1. amorphous In-Ga-Zn oxide (In:Ga:Zn = 3:2:1), In atom (bonded to 6 O; 2.89 Å from the defect) at interstitial H (charge +1; as a hydroxyl; nearest metals Ga at 2.4 Å, Zn at 2.4 Å, Zn at 2.6 Å, In at 2.6 Å and In at 2.7 Å): HSE06 on r2SCAN geometries (remark: such values missed their lab check, which had only other elements; a learned potential made the glass) nuclear quadrupole interaction constant C_Q(¹¹⁵In) 158 MHz
2. a-InGaZnO (In:Ga:Zn = 10:1:1), In atom (neighbours O at 2.12, 2.17, 2.18, 2.21 and 2.39 Å; H at 1.82 Å; nearest metal Ga at 3.15 Å; 1.82 Å from the defect) at an O vacancy with one H 2.6 Å away (charge -1; as H on metal; the missing O was bonded to 3 In; the metals nearest to the vacant site are In at 1.9 Å, In at 2.2 Å, In at 2.3 Å, In at 2.9 Å and Zn at 3.2 Å): r²SCAN (remark: such values missed their lab check, which had only other elements; a learned potential made the glass; it may ionize in a larger cell; metals trap two of the electrons, and in HSE06 such forms are almost never as stable as charge +1) nuclear quadrupole interaction constant C_Q(¹¹⁵In) -174 MHz, quadrupolar asymmetry 0.86